PBEsol on HSE06 geometries gives the Ni_Sn defect in cassiterite (tin(IV) oxide) (charge -2, spin 1, about D2h symmetry, nucleus: O with 2 Sn at 2.01 Å and 1 Ni at 2.08 Å, 2.08 Å from the atom with the most spin, mean of 2 alike) (remark: not a gapped ground state in this method) an isotropic ¹⁷O hyperfine coupling a of -33.8 MHz, an axial ¹⁷O hyperfine coupling b (A∥ = a + 2b) of -4.05 MHz, a quadrupole coupling eQVzz/h of ¹⁷O of 6.53 MHz and a net spin on the atom (in its Voronoi cell) of 0.063 electrons. DD-PBE0 on HSE06 geometries predicts that the Au_Zr defect in baddeleyite (zirconium(IV) oxide) (charge 0, spin 1/2, about C1 symmetry, nucleus: O with 3 Zr at 2.08 to 2.18 Å, 2.71 Å from the atom with the most spin) (remark: this charge is never the stable one) has an isotropic ¹⁷O hyperfine coupling a of -2.86 MHz, an axial ¹⁷O hyperfine coupling b (A∥ = a + 2b) of -3.96 MHz, a quadrupole coupling eQVzz/h of ¹⁷O of 1.01 MHz and a net spin on the atom (in its Voronoi cell) of 0.021 electrons. r2SCAN on HSE06 geometries predicts that the Si_Hf-Cu_i associate in monoclinic hafnium(IV) oxide (charge +2, spin 1/2, about C1 symmetry, nucleus: O with 1 Si at 1.84 Å, 1 Cu at 1.91 Å and 2 Hf at 2.40 to 2.42 Å, 1.91 Å from the atom with the most spin) (remark: in a test radical the isotropic part was over 25% off the all-electron value) has an isotropic ¹⁷O hyperfine coupling a of -35.4 MHz and an axial ¹⁷O hyperfine coupling b (A∥ = a + 2b) of -20.8 MHz. DD-PBE0 on HSE06 geometries predicts that the Fe_Hf defect in hafnon (hafnium(IV) silicate) (charge 0, spin 3, about C1 symmetry, nucleus: O with 1 Si at 1.63 Å, 1 Fe at 2.11 Å and 1 Hf at 2.26 Å, 2.11 Å from the atom with the most spin) (remark: the ground state is unsure) has an isotropic ¹⁷O hyperfine coupling a of -12.1 MHz, an axial ¹⁷O hyperfine coupling b (A∥ = a + 2b) of -1.59 MHz and a net spin on the atom (in its Voronoi cell) of 0.082 electrons. r2SCAN on HSE06 geometries gives the La_Al-Zn_Al associate in alpha-aluminum(III) oxide (charge 0, spin 1/2, about C1 symmetry, nucleus: O with 4 Al at 1.85 to 1.98 Å, 2.54 Å from the atom with the most spin) (remark: in a test radical the isotropic part was over 25% off the all-electron value) an isotropic ¹⁷O hyperfine coupling a of -6.66 MHz and an axial ¹⁷O hyperfine coupling b (A∥ = a + 2b) of -7.14 MHz. DD-PBE0 on HSE06 geometries predicts that the Mg_Ga-S_O associate in beta-gallium sesquioxide (charge 0, spin 1/2, on the O site with 3 Ga at a mean 1.91 Å and the Ga site with 6 O at a mean 2.00 Å, about C1 symmetry, nucleus: O with 3 Ga at 1.86 to 2.03 Å and 1 Mg at 2.14 Å, 2.98 Å from the atom with the most spin) (remark: this charge is never the stable one) has an isotropic ¹⁷O hyperfine coupling a of -8.61 MHz, an axial ¹⁷O hyperfine coupling b (A∥ = a + 2b) of -3.17 MHz and a net spin on the atom (in its Voronoi cell) of 0.018 electrons. DD-PBE0 on HSE06 geometries gives Al on Hf's site next to Ta on Hf's site in HfZrO4 [Pc] (polar orthorhombic phase, Hf and Zr in alternate (001) planes, charge +1, spin 1/2, about C1 symmetry, nucleus: O with 2 Hf at 2.02 to 2.22 Å and 1 Zr at 2.15 Å, 2.68 Å from the atom with the most spin) an isotropic ¹⁷O hyperfine coupling a of -10.7 MHz, an axial ¹⁷O hyperfine coupling b (A∥ = a + 2b) of -10.0 MHz, a quadrupole coupling eQVzz/h of ¹⁷O of 1.74 MHz and a net spin on the atom (in its Voronoi cell) of 0.057 electrons. DD-PBE0 on HSE06 geometries predicts that Ni on La's site in hexagonal La2O3 [P-3m1] (charge -2, spin 1/2, about C1 symmetry, nucleus: O with 1 Ni at 1.94 Å and 3 La at 2.37 to 2.43 Å, 1.94 Å from the atom with the most spin, mean of 2 alike) has an isotropic ¹⁷O hyperfine coupling a of -3.78 MHz, an axial ¹⁷O hyperfine coupling b (A∥ = a + 2b) of -2.74 MHz, a quadrupole coupling eQVzz/h of ¹⁷O of -2.59 MHz and a net spin on the atom (in its Voronoi cell) of 0.005 electrons.